Simulation summary

Compound & Symmetry & Case & Theory & Remark & Result \\
\hline
monoclinic gallia & - & Au on the Ga site, Ga site in a shell of 6 O, mean radius 2.00 Å, charge states +1 and 0 with net moments of 1 μB and 0 μB respectively & HSE & the host also self-traps holes; such barriers missed their lab check, and real ones can be far lower & ΔE_b for h⁺ capture (Marcus), initial charge state 0 0.15 eV \\
gaseous YCl3(py) & - & name: trichloro(pyridine)yttrium & ωB97X-D3(BJ) & - & shortest center-to-ligand Y-Cl distance 2.456 Å; maximum Y–Cl distance (central atom to ligand) 2.467 Å; distance between Y and N 2.393 Å; minimum Cl-Y-Cl angle 116 degrees; widest Cl–Y–Cl angle 121 degrees; smallest Cl–Y–N bond angle 97 degrees \\
hexafluoroacetylacetone (enol) adsorbed on hydroxylated rutile SnO2(110), with 4.7 terminal OH and 4.7 bridging OH per nm² & - & 0.78 intact molecules per nm² & ωB97M-V//r2SCAN+rVV10 & not checked against measurements; depends on the slab's thickness & adsorption energy (negative if bound) -0.84 eV \\
the reaction Ni(acac)2* → Ni(CH3C(O)CHC(CH2)O)(acac)* + H* on Ni/Si-terminated NiSi(111) precovered with 2.6 N(CH3)2 per nm² & - & 1.54 nm² cell, acac: acetylacetonate & r2SCAN+rVV10//rev-vdW-DF2 & the same calculation in rev-vdW-DF2 missed its lab check on clean surfaces' barriers; the layer rearranges into a higher form than its reference, and a lower one may exist; an adsorbed state may be short-lived; a lower path, on which other bonds change too, may exist; only an estimate, as no saddle converged & energy barrier for the surface reaction from the adsorbed initial state 1.33 eV \\
H₃O⁺-mediated W–O bond hydrolysis in WO₂(OH)–OWO₂OH (WO₃ cluster model) in aqueous solution & - & 6 additional explicit water molecules, 1 M etchant, hydrolysis & r2SCAN-D4/SMD//B3LYP-D4 & this method missed its lab check; the metal has fewer neighbors than in many solids, so may react far more easily than its film; the metal may hold too few waters; ωB97M-V's barriers on metals are below measured ones; forms with a further bridge, which can be much lower, were left out & activation free energy at 25 °C (largest rise from the reactants or any earlier minimum) 54.4 kJ/mol; base-10 logarithm of the per-bond Eyring rate in s⁻¹ at 25 °C and an etchant concentration of 1 mol L⁻¹ 3.3 \\
Si₀.₅Ge₀.₅(100)-(2×1) slab whose dimer atoms each carry one H & - & surface Si atom (bonded to H, Si and Ge, and to S of the adsorbate; 0.1 Å above the adsorbate-free surface's top heavy atom) beside adsorbed atomic S, adsorption density 0.82 nm⁻² & r2SCAN+rVV10 & one random arrangement of the alloy; a bond of the surface opens & bonded Si–H distance 1.49 Å; d_Si-Si 2.36 Å; bonded Si–Ge distance 2.39 Å; length of the Si-S bond to the adsorbed species 2.15 Å \\
Rh & Fm-3m & Ti-N pair (Ti on Rh's site and interstitial N), 108-site supercell, 3.38 Å apart, sharing 3 host neighbours, N beside 6 Rh & r²SCAN & - & change in relaxation volume upon pair formation -0.2 Å^3; max. displacement of a matrix atom 0.11 Å; Ti Bader charge 1.53 e; closest Ti-Rh contact 2.64 Å; off-center displacement of Ti 0.07 Å; N Bader charge -0.88 e \\
aqueous reaction between the NH₂O⁻ anion and SiH₂(SiH₃)-H (a cluster analogue of silicon) that breaks the Si–H bond & - & microsolvated by 3 extra waters, 1 mol/L etchant, associative route & ωB97M-V/SMD//B3LYP-D4 & this method missed its lab check & ΔE‡_elec(gas) contribution to ΔG‡ (25 °C) -5.6 kJ/mol; solvation part of ΔG_act (continuum model, T = 25 °C) 24.4 kJ/mol; ZPE part of the Gibbs barrier (25 °C) -0.5 kJ/mol; thermal enthalpy correction to ΔG‡ (excluding ZPE) at 25 °C -0.5 kJ/mol; contribution of the entropy of activation to ΔG‡ at 25 °C (−TΔS‡) 49.4 kJ/mol \\
free-standing (100) slab of polar orthorhombic (Pca21) ZrO₂ with 6 cation layers & - & polar axis: c, supercell: 1×2 (51 Å²), surfaces: bare, defects per supercell: 1 Zn_Zr + 1 V_O, dopant position: outermost cation layer & PBEsol on r2SCAN+rVV10 geometries & not checked against measurements & Zn solution energy with wurtzite ZnO as source and monoclinic ZrO₂ as sink -0.065 eV per Zn; change in the vacuum level difference across the slab relative to the undoped slab (surface closer to the dopants minus surface farther away) 0.05 eV \\
additional beryllium atom in the amorphous Ta₅₀N₃₂O₁₈ matrix & - & geometry-optimized from the largest cavities, site average & PBEsol on r2SCAN geometries & not checked against measurements; a learned potential made the glass & heat of solution relative to bulk Be -0.88 eV \\
Mo₃Al & Pm3̄n & In diffusion by exchange with a vacancy, occupying the Mo lattice site, associated with a missing Mo atom & RPBE on r2SCAN geometries & not checked against measurements; an upper bound; activation energies built on it missed their lab check & energy barrier for migration parallel to [010] 3.85 eV; upper limit on the migration energy for diffusion in all three dimensions 4.17 eV; peak energy of the highest impurity–vacancy exchange step, measured from the most strongly bound impurity–vacancy pair 2.48 eV \\
HfSSe stacked AbC AcB on a HfSe₂ layer, its Se side down and S side up (Se-Hf-S) & - & sites labeled bottom to top, uppercase for anions and lowercase for cations, strained to the same lattice parameter & rev-vdW-DF2 with spin-orbit coupling & not checked against measurements; rough, as the gap is nearly or fully closed & zone-center VBM energy with the top-side vacuum level set to zero -5.294 eV; layer-projected weight of the valence band maximum (VBM) on layer 1 from the bottom 99 %; layer-projected weight of the valence band maximum (VBM) on layer 2 from the bottom 1 %; E_C(M) − E_vac,top -5.161 eV; layer-resolved CBM weight (layer 1, numbered bottom to top) 1 %; layer-resolved CBM weight (layer 2, numbered bottom to top) 99 % \\